Simulation summary

| Compound | System | Method | Remark | Transition-state energy relative to the separated reactants [eV] | Energy barrier with respect to the adsorbed state [eV] | ΔETS, inhibited minus uninhibited surface, each at its best site [eV] | Reaction energy to the adsorbed products, relative to the separated reactants [eV] |
|---|---|---|---|---|---|---|---|
| clean (111) facet of Cu | reaction HfCp(NMe2)3 → Hf(C5H5)(NMe2)2* + NMe2* (HfCp(NMe2)3 = (cyclopentadienyl)tris(dimethylamido)hafnium) at a full inhibitor layer of HCOOH (bound by HCOOH → CHO2* + ½ H2; 6.7 per nm²), less one molecule per cell,, 1.48 nm² periodic slab model | optB88-vdW//r2SCAN+rVV10 | not checked against measurements; the inhibitors move aside, over an unknown barrier | -0.90 | 0.26 | -0.50 | -1.78 |